Computed values

| formula | symmetry | system | theory | remark | result |
|---|---|---|---|---|---|
| PdPt5Ge2Si(010) surface | Amm2, no. 38 | d_slab = 22.8 Å | DFT-PBEsol | - | surface formation energy 1.5 J/m2 |
| Sn2Sb2Te5 | P-3m1, no. 164 | Ge substitutional on Sb (Ge_Sb), 1/8 substitution | r2SCAN+rVV10 | doubtful | substitution energy E_sub 0.1 eV |
| Sn2Pd4MgSr(11-20) surface | R-3m, no. 166 | d_slab = 11.3 Å | DFT-PBEsol | - | surface formation energy 1.0 J/m2 |
| AlCuTe2 | Pm, no. 6 | 2D sheet, 3 monolayers | r2SCAN+D3(BJ)+SOC | - | cleavage energy E_cl 0.3 J/m2 |
| Be4NaAs3 | R-3m, no. 166 | neutral As vacancy (V_As) (8-fold site), 32-atom cell, chemical potentials of the pure elements | DFT (r2SCAN) | - | energy of formation 2.9 eV |
| Rh3Ni2CuAl6 | C2/m | Ag substituting for Rh (site 1 of 2), 1 in 9 | DFT-PBEsol | - | substitution energy E_sub 2.2 eV |
| ordered Mg0.5Zn0.5Se | Pna21, no. 33 | - | r2SCAN+rVV10 | - | electron effective mass 0.18 m0 |
| InSbSe | Cm, no. 8 | 2D sheet, 2 monolayers | r2SCAN+D3(BJ) | - | cleavage energy E_cl 0.3 J/m2 |